* Rb3K5Br8 (R-3m): r2SCAN+rVV10 E_above_hull 4 meV atom⁻¹, cohesive energy (E_coh) 3.16 eV/atom, mass density 3.07 g/cm3
* Hf2Pt2InSb (I-42d): DFT (r2SCAN) E_above_hull 0.0 meV atom⁻¹, cohesive energy (E_coh) 5.88 eV/atom, mass density 12.77 g/cm3, ΔH_f (incl. SOC) -1.039 eV/atom